Crystal, Symmetry, Theory, Calculated band gap [eV]
InAgRb2Br6, R-3, HSE06, 2.3
Al2GaScO6, R3, HSE06, 6.6
CsRbPd, Pnma, HSE06, 1.1
AlNaO2, P3_121, r2SCAN, 4.8
CsFeOHF3, Pnma, r2SCAN, 2.3
PtSeS, Pca2_1, HSE06, 1.9
NiBiLaBaO6, I-4, r2SCAN+U, 1.2
As2SeS, P1, r2SCAN+rVV10, 0.9
SbCN3, R-3c, PBE0, 2.9
KTaB2O6, Cm, HSE06, 5.3
MgFe3O5, Cmcm, r2SCAN+U, 0.4
NiFe4P, P4/mcc, r2SCAN, 0.0